Simulation summary

Calculations on neutral antisite Nb on the Zr sublattice in ZrNbGe2Sb2 [P4mm] (24-atom host supercell, chemical potentials taken from the elemental phases) with r2SCAN yield a formation enthalpy of 0.9 eV.
Calculations on a P-on-Mg substitution in NaCl-type magnesium selenide (substituted fraction x = 1/16) with r2SCAN+SOC yield a net spin magnetization integrated over the cell of 0.999 μB, a largest on-site spin moment of 0.349 μB and a largest orbital moment magnitude on any atom of 0.000 μB.
With HSE06, we obtain for a neutral native Co interstitial in LaYCo2 [Amm2] (calculated in a cell of 28 atoms) a DOS within ~0.4 eV of EF of 0.593 states/eV per atom, a near-EF spin polarization of -3.40 %, a net spin magnetization integrated over the cell of 13.09 μB and a largest on-site spin moment of 1.793 μB.
Calculations on a Cr-on-W substitution in WPd3Cu2 [P4/mmm] (substituted fraction x = 1/4) with HSE06 yield a DOS within ~0.4 eV of EF of 0.399 states/eV per atom, a near-EF spin polarization of -5.51 % and a largest on-site spin moment of 3.442 μB.